DFT results

compound, symmetry, system, theory, remark, result
ScTiCo2, Fm-3m, "(110) surface, 8.5 Å film", DFT (LDA), doubtful: it includes the strain energy of another functional's geometry, surface formation energy 2.07 J m⁻²
rhombohedral AlZn8Mg3, R3m, "substitutional tin impurity at the aluminum site, sublattice concentration 1/4", DFT-r2SCAN, doubtful, density of states N(E) averaged over approximately EF ± 0.4 eV 0.255 states/eV per atom
Heusler ZrNi2In, Fm-3m, "(110) surface, 6.6 Å film", MS-PBEl, doubtful: it includes the strain energy of another functional's geometry, surface formation energy 1.58 J m⁻²
hexagonal GaInSeTe, P6_3mc, "substitutional cadmium impurity at the indium site, sublattice concentration 1/8", PBEsol+D3(BJ), -, calculated HOMO-LUMO gap 0.000 eV
V2Nb4C3, -, "(10-10) slab, thickness ≈ 9 Å, indexed as {11-20} in the underlying hexagonal cell, Ta substituted for the outermost Nb", DFT-r2SCAN, -, density of states N(E) averaged over approximately EF ± 0.2 eV 0.490 states/eV per atom; spin polarisation near the Fermi level 6.59 %; highest spin magnetic moment among all atomic sites 1.049 μB
Ti12Al6CN5, P-31m, -, DFT (LDA), doubtful: it includes the strain energy of another functional's geometry, ΔE_mix vs. P63/mmc Ti2AlN and P63/mmc Ti2AlC -4.763 meV per atom
rhombohedral Zn2Au4LaMg, R-3m, -, DFT-HSE06, -, calculated VBM–CBM gap 0.00 eV
Ba2AlNbO6, P4/mmm, "neutral O vacancy (next to 2 Al), 40-atom cell", DFT-HSE06, "doubtful: the moment doesn't fit the electron count, so bands are partly filled on this k-mesh", calculated largest Eg near the Fermi energy 1.819 eV; calculated HOMO-LUMO gap 0.000 eV; net spin magnetic moment per cell 1.5 μB; highest spin magnetic moment among all atomic sites 0.213 μB
Ni6Cu5Al, Immm, "(001) surface, 16.0 Å film", r²SCAN+rVV10, -, density of states N(E) averaged over approximately EF ± 0.2 eV 0.841 states/eV per atom
tetragonal Pd8Mo, I4/mmm, -, MACE-MPA-0 (machine-learned potential), -, cell volume per atom 15.4 Å³ per atom
Ti7VC4, R3m, -, DFT-PBEsol, -, c33 292.4 GPa; c44 56.93 GPa; ν (Hill average) 0.291
orthorhombic Hg2CdTe3(110), F222, 9.0 Å thick, DFT-HSE06, doubtful: it includes the strain energy of another functional's geometry, surface formation energy 0.01 J m⁻²
tetragonal AlCuAu2Te4, I-42m, "substitutional zinc impurity at the copper site, sublattice concentration 1/4", DFT-PBEsol, -, density of states N(E) averaged over approximately EF ± 0.4 eV 0.466 states/eV per atom
hexagonal GaCdPd6, P-6m2, -, DFT-HSE06, -, calculated VBM–CBM gap 0.00 eV
monoclinic Nb6Ti2Zr, C2/m, -, DFT-PBEsol, -, lowest Γ-point phonon frequency excluding acoustic modes (imaginary reported as negative) 94.84 cm-1
tetragonal Ga2Ni4VZr, P4/mmm, -, DFT-r2SCAN, -, volumetric mass density 8.304 g/cm³; average nearest-neighbor distance ⟨dNN⟩ 2.516 Å; average bond length from V to its 8 closest atoms 2.469 Å; average bond length from Zr to its 8 closest atoms 2.658 Å